Simulation summary

crystal  space group  case  method  remark  result
ZnInGaO4  R3m  interstitial Ar  DD-RSH-CAM  -  nearest-neighbor Ar-Zn distance (charge state +2) 2.41 Å; nearest-neighbor Ar-Zn distance (charge state 0) 2.33 Å
NH* → H* + N* on Al/Ir-terminated IrAl(110)  -  -  r2SCAN+rVV10//rev-vdW-DF2  the same calculation in rev-vdW-DF2 missed its lab check  transition-state energy relative to the adsorbed reactant 1.59 eV
interstitial H in amorphous In-Ga-Zn oxide (In:Ga:Zn = 10:1:1)  -  177-atom sample no. 1  HSE06 (relaxed in HSE06)  a learned potential made the glass; the activation energy is too high, to judge by measurements  E$_{m}$ (long-range, from the deepest site), q = +1 1.72 eV
CuAl$_{2}$  #140  C atoms dispersed at random in the lattice interstices, concentration of 6.2 per 100 host sites  GGA-PBEsol  -  density of states at the Fermi level 0.29 states/(eV atom)
single Sn atom on suspended single-layer 1H-TaS$_{2}$ with one V_S in the top face  -  where the adatom comes to rest after approaching the upper face  rev-vdW-DF2  -  QTAIM charge of Sn 0.53 e; site-projected moment of Sn (Hirshfeld scheme) 0.00 μB; M$_{tot}$ 0 μB; r$_{min}$(Sn–Ta) 3.16 Å
gas-phase dissociative ionization e⁻ + Ni(CO)2(NCMe) → Ni(CO)(NCMe)⁺ + CO + 2 e⁻  -  NCMe: acetonitrile  ωB97M-V//ωB97X-D3(BJ)  not checked against measurements; far from the other functionals; the double hybrid and the other functionals disagree  thermochemical reaction threshold ΔE(0 K) 7.00 eV
lutetium and niobium co-doped tetragonal-phase HfO$_{2}$ (P42/nmc), at 12.5% and 12.5% of cation sites, respectively  -  σ = 0, single SQS configuration, Hf$_{24}$Lu$_{4}$Nb$_{4}$O$_{64}$  r2SCAN+rVV10  this method missed its lab check  one third of the trace of the static dielectric tensor at fixed strain 38.9; lowest principal static κ at fixed strain 20.8; middle eigenvalue of the static dielectric tensor at fixed strain 44.4; largest principal static relative permittivity ε^S 51.4
the reaction SiF2N(CH3)2* → SiFN(CH3)2* + F* on Si-terminated NbSi2(10-12)  -  -  harmonic transition-state theory on rev-vdW-DF2  this method missed its lab check on barriers  decadic logarithm of the forward rate coefficient in s⁻¹ at 200 °C 1.3; decadic logarithm of the forward rate coefficient in s⁻¹ at 300 °C 3.3; decadic logarithm of the forward rate coefficient in s⁻¹ at 400 °C 4.7; 300 °C reverse rate constant per site at unit coverages, log10(k/s⁻¹) 7.2
polar orthorhombic (Pca21) ZrO2  -  (111) film at 0% biaxial strain, uniform polarization reversal with the polar and spacer layers swapping roles  r2SCAN+rVV10  this method missed its lab check; real films switch at far lower fields  ideal coercive field from the steepest point of the switching energy profile, forward 10.9 MV/cm; intrinsic coercive field from the maximum slope of the switching path, backward 10.9 MV/cm
gas-phase EI fragmentation pathway CoF(CO)$_{2}$ + e⁻ → [CoF(CO)]⁺ + CO + 2e⁻  -  -  ωB97M-V//ωB97X-D3(BJ)  not checked against measurements  thermochemical reaction threshold ΔE(0 K) 9.45 eV
w-AlN  -  H$_{i}$–H$_{i}$ center, charge -1, spin 1/2, about C3v symmetry, nucleus: N with 4 Al at 1.84 to 1.92 Å, 2.14 Å from the atom with the most spin, mean of 3 alike  PBEsol on HSE06 geometries  this charge is never the stable one  ¹⁴N isotropic hyperfine coupling constant 18.7 MHz; dipolar hyperfine coupling T of ¹⁴N (A∥ = A$_{iso}$ + 2T) 4.70 MHz; e²Qq/h (¹⁴N) -0.44 MHz; local spin population from Voronoi analysis 0.089 electrons
interstitial H in amorphous In-Ga-Zn oxide (In:Ga:Zn = 2:3:1)  -  174-atom sample no. 7  HSE06 (relaxed in HSE06)  a learned potential made the glass; the activation energy is too high, to judge by measurements  E$_{m}$ (long-range, from the deepest site), q = +1 1.44 eV
the gas-phase reaction Lu(NMe2)3 → Lu(NMe2)2 + NMe2  -  -  ωB97M-V//PBE0-D3(BJ)  not checked against measurements  bond dissociation enthalpy at 298 K 341.0 kJ/mol; ΔG$_{rxn}$ at 298 K and 1 bar 285 kJ/mol; ΔG$_{rxn}$ at 500 K and 1 bar 246 kJ/mol; ΔG$_{rxn}$ at 700 K and 1 bar 208 kJ/mol
wurtzite-type GaN with ytterbium substituted on 33.3% of the cation sites  -  σ = 0, single SQS configuration, Ga$_{32}$Yb$_{16}$N$_{48}$  r²SCAN  not checked against measurements  piezoelectric coupling coefficient k$_{t}$^2 10.6 %
gaseous SeMe(NEtMe)  -  -  PBE0-D3(BJ)  -  μ 1.74 D; HOMO level -6.16 eV; calculated HOMO-LUMO energy gap 5.85 eV; zero-point vibrational energy 387.9 kJ/mol; standard molar entropy at 298 K 390 J/(mol K); harmonic wavenumber of the strongest infrared band 2971 cm^-1
adsorbate-free Ru (0001) facet  -  surface Ru atom (bonded to 9 Ru, and to Cl of the adsorbate; level with the adsorbate-free surface's top heavy atom; one of 6 alike) beside reacted GaCl3 (split into ClGa (on Ru) and 2 × Cl (on Ru)), areal coverage of 0.99 per square nanometer  r2SCAN ΔSCF on r2SCAN+rVV10 geometries  its lab check passed, but had no case like this; other products may be lower  ruthenium 3d5/2 electron binding energy below the Fermi level after calibration against a single experimental peak 279.74 eV; Ru 3d5/2 chemical shift referenced to the substrate's own Ru 3d5/2 line -0.25 eV; initial-state term of ΔE$_{B}$(Ru 3d5/2) relative to the substrate line -0.20 eV; final-state (screening) contribution to the Ru 3d5/2 binding energy shift from the substrate line -0.05 eV
aqueous [TiF5(OH)]²⁻  -  octahedral, singlet  ωB97M-V/SMD//B3LYP-D4 with no outer waters  -  Ti IAO atomic charge 1.63 e; average intrinsic atomic orbital (IAO) charge per F ligand -0.62 e; IAO charge on the hydroxide ligand -0.52 e; IAO partial charge of the most positively charged hydrogen atom 0.384 e
ordered Hf$_{0.5}$Zr$_{0.5}$O$_{2}$  #7  Ga$_{Hf}$–Si$_{Hf}$ center, polar orthorhombic phase, Hf and Zr in alternate (001) planes, charge -1, atom: O with 1 Si at 1.66 Å, 1 Ga at 1.93 Å and 1 Zr at 2.23 Å, 1.7 Å from the defect  r²SCAN  -  ground-state Bader charge of O -1.48 e; Bader charge difference Δq of O (defective minus pristine crystal) -0.15 e
methylated amorphous SiO2 (a model of SiOCH), with 2.8 Si-CH3 and 1.4 OH per nm², carrying the product of O-H* + Ru(C6H6)(chd) → O-Ru(C6H6)(chd·H)*  -  reaction Ru(C6H6)(chd·H)* + H2 → RuH(C6H6)* + chd·H2, at a gas pressure of 10 Pa, in a 1.45 nm² simulation cell  transition-state theory on HSE06-D3(BJ)//r2SCAN+rVV10  not checked against measurements; a lower path may exist; an unconfirmed saddle; one patch of a glass that a learned potential made; the saddle may be that of another motion; the slab may have a lower form; with estimated vibrations  log10[k(250 °C)/s⁻¹] for the adsorbed precursor state reacting -1.8
conversion of [WO$_{4}$]²⁻ and H$_{4}$SiO$_{4}$ to [WO$_{3}$(H$_{2}$SiO$_{4}$)]²⁻ and H$_{2}$O in the aqueous phase  -  ligand, in any protonation state: silicate  LC-ωPBE-D3(BJ)/SMD//B3LYP-D4 with no outer waters  not checked against measurements, and ωB97M-V/SMD's mean absolute error on binding constants is 8.1 log units  base-10 logarithm of the equilibrium constant at 25 °C -3.4
baddeleyite-type HfO$_{2}$  -  Ni$_{Hf}$ center  HSE  this method missed its lab check  highest stable defect charge state 2 e
SiH$_{2}$CH$_{3}$* → SiHCH$_{3}$* + H* on W(110)  -  -  r2SCAN+rVV10//rev-vdW-DF2  the same calculation in rev-vdW-DF2 missed its lab check  transition-state energy relative to the adsorbed reactant 0.04 eV
O⁻ production by DEA to gas-phase Sn(O)H with SnH as the neutral fragment  -  -  ωB97M-V//ωB97X-D3(BJ)  not checked against measurements  thermochemical reaction threshold ΔE(0 K) 2.05 eV
interstitial N at the coincidence interface of tetragonal MoSi2(110) with two sheets of graphene  -  0.71 nm² per solute atom, 4:13 coincidence of surface unit cells, 13.9° in-plane rotation, strain in graphene of 2.1% and 1.8%  r2SCAN+rVV10  not checked against measurements; an idealized interface, with no sites tried inside the graphene  surface segregation energy of an interstitial solute from bulk MoSi$_{2}$ onto the MoSi$_{2}$ fracture surface (< 0 when bound) -4.67 eV
the reaction Al(CH3)2(Cp)* → Al(CH3)(Cp)* + CH3* on Al-terminated γ-TiAl(110)  -  -  harmonic transition-state theory on r2SCAN+rVV10//rev-vdW-DF2  the same calculation in rev-vdW-DF2 missed its lab check on barriers; the saddle has no imaginary mode on a rigid slab; the slab's lower magnetic state isn't used  decadic logarithm of the forward rate coefficient in s⁻¹ at 200 °C 12.2; decadic logarithm of the forward rate coefficient in s⁻¹ at 300 °C 12.3; decadic logarithm of the forward rate coefficient in s⁻¹ at 400 °C 12.3; 300 °C reverse rate constant per site at unit coverages, log10(k/s⁻¹) 10.9; log10 of the reaction probability per incident gas molecule at 300 °C 0.0
bare Si(100) in the p(2×2) buckled-dimer reconstruction  -  Cl atom (bonded to Si of the surface) of the adsorbed product of the step HfCl4 → HfCl3* + Cl*, areal coverage of 0.85 per square nanometer  PBEsol ΔSCF on r2SCAN+rVV10 geometries  not checked against measurements; the product may have lower forms  Cl 2p3/2 binding energy shift relative to Cl bonded to Hf in gas-phase HfCl$_{4}$ -2.19 eV
Cu$_{3}$Al  #59  Va$_{Al}$ center, a < b setting  GGA-PBEsol  the same calculation in r2SCAN missed its lab check on diffusion in compounds; its lowest form is Cu vacancy plus Cu on Al's site  effective energy of formation of the defect at 300 °C, stoichiometric crystal 1.41 eV
Al3Ir  P63/mmc  r2SCAN structure  HSE  -  mean Fermi velocity v$_{F}$ 7.14 ×10⁵ m/s
interstitial O in non-crystalline In-Zn oxide of metal ratio In:Zn = 2:1  -  at a site where it rests at charge 0 as a peroxide ion, with O bonded to Zn at 2.02 Å, In at 2.31 Å, and O bonded to In at 2.12 Å, Zn at 2.15 Å, Zn at 2.16 Å  HSE06 (relaxed in HSE06)  a learned potential made the glass; not checked against measurements, and a related check on crystals missed; the RPA puts such levels lower in energy; one site in one model  (0/2-) defect level below the bottom of the conduction band 0.52 eV
a-Al$_{2}$O$_{3}$ slab with 7.2 surface OH per nm²  -  reaction [C4H9O3P]H* + Hf(NMe2)4 → [C4H9O3P]Hf(NMe2)3* + HNMe2 (Hf(NMe2)4 = tetrakis(dimethylamido)hafnium) at a full inhibitor layer of butylphosphonic acid (bound by BuPO3H2 + OH* → PC4H10O3* + H2O; 5.4 per nm²), 1.11 nm² supercell  optB88-vdW//r2SCAN+rVV10  not checked against measurements; a chelated product may be lower; a product has no bond to the surface, and might desorb; one patch of a glass that a learned potential made; other bonds change too; the reference layer relaxed to a lower form; the slab has a lower form  final-state energy with products adsorbed, relative to reactants at infinite separation -1.32 eV; overall reaction energy, separated reactants to separated products -0.60 eV
the gas-phase reaction Sn(vinyl)4 → Sn(vinyl)3 + vinyl  -  -  ωB97M-V//PBE0-D3(BJ)  not checked against measurements  bond dissociation enthalpy at 298 K 319.6 kJ/mol; ΔG$_{rxn}$ at 298 K and 1 bar 268 kJ/mol; ΔG$_{rxn}$ at 500 K and 1 bar 232 kJ/mol; ΔG$_{rxn}$ at 700 K and 1 bar 195 kJ/mol
the gas-phase reaction CH3C(O)OH + cyclo[CH2SiH2CH2SiH2] → CH3SiH2CH2SiH2OC(CH3)O  -  second reactant: a molecular model of a carbosilane ring of two Si; surface modeled: a low-k organosilicate  r2SCAN-D4//ωB97X-D3(BJ)  not checked against measurements  ΔH‡(298 K) relative to separated reactants on the singlet surface 78.8 kJ/mol